Formula  Space group  Case  Method  Remark  Result
CaLi2SiTe4  I-42m  -  PET-OMat-S (machine-learned potential)  -  compression modulus 25 GPa
Cd$_{2}$S$_{3}$Zn  P3m1, trigonal  -  MACE-MPA-0 (machine-learned potential)  -  elastic modulus C$_{44}$ 13.73 GPa; polycrystalline Poisson's ratio ν (Hill average) 0.355; aggregate compressional wave velocity V$_{P}$ 4.187 km/s; v$_{t}$ (polycrystal) 1.985 km/s; Debye temperature (elastic) 229.9 K
Sc2PAs  P63/mmc  -  r²SCAN  -  average DOS within approximately ±0.2 eV of the Fermi level 0.133 states/eV per atom; G$_{Hill}$ 65.60 GPa; isotropic Young's modulus in the Voigt–Reuss–Hill (VRH) scheme 160.5 GPa; elastic modulus C$_{11}$ 168.9 GPa; elastic modulus C$_{12}$ 53.93 GPa; elastic modulus C$_{13}$ 59.17 GPa
NbO$_{5}$Ta$_{3}$  Cm, monoclinic  -  r²SCAN  -  volume per atom 11.8 Å³/atom
CoNi$_{2}$Si$_{4}$V$_{2}$  P3m1, trigonal  -  PET-OMat-S (machine-learned potential)  without LO-TO splitting  highest Γ-point phonon frequency 353 cm^-1
Nb3Ag4  I4/mmm  -  r²SCAN  -  average DOS within approximately ±0.2 eV of the Fermi level 0.604 states/eV per atom
CoCr$_{6}$Nb$_{2}$NiTa$_{2}$  P2/m, monoclinic  -  r²SCAN  -  calculated E$_{gap}$ 0.00 eV
Hg9Li  Pmmm  on the lattice of Ag9Li  GGA-PBEsol  -  compression modulus 225 GPa
C$_{6}$HfMo$_{2}$Ta$_{4}$Zr  Pm, monoclinic  +1.5% biaxial strain in the (010) plane, other dimensions held  HSE12s  -  average DOS within approximately ±0.4 eV of the Fermi level 0.193 states/eV per atom
MoZn$_{7}$  Fm$\bar{3}$m, cubic  -  GGA-PBEsol  -  volume per atom 14.1 Å³/atom
Al$_{2}$Co$_{2}$IrMn$_{2}$Pd  Imma, orthorhombic  -  r²SCAN  -  average DOS within approximately ±0.4 eV of the Fermi level 0.382 states/eV per atom; electron spin polarization in an energy window around E$_{F}$ 24.42 %; largest local spin magnetic moment μ$_{spin}$ 3.531 Bohr magnetons
C$_{11}$H$_{17}$NO$_{3}$  P1, triclinic  +1.5% uniaxial strain along [001], other dimensions held  rVV10  doubtful  average electron effective mass 5.17 m0
SnTi  P6$_{3}$/mmc, hexagonal  -  GGA-PBEsol  -  volume per atom 26.1 Å³/atom
CdF$_{4}$Pb  P4/mmm, tetragonal  at 15 GPa  mBEEF  -  average electron effective mass 0.47 m0
Co$_{2}$LiZr$_{2}$  Immm, orthorhombic  -  r²SCAN  -  crystal density 6.549 g/cm³; average distance from each atom to its closest neighbor 2.437 Å; lattice parameter a 4.078 Å; cell parameter along the b axis 5.265 Å; c 7.257 Å; average of the 4 shortest interatomic distances from the Li site 2.534 Å
BrCl$_{2}$IPtRb$_{2}$  Amm2, orthorhombic  -  HSE  -  crystal density 4.093 g/cm³; average distance from each atom to its closest neighbor 2.691 Å; lattice parameter a 4.636 Å; cell parameter along the b axis 11.45 Å; c 9.840 Å; average of the 4 shortest interatomic distances from the Pt site 2.421 Å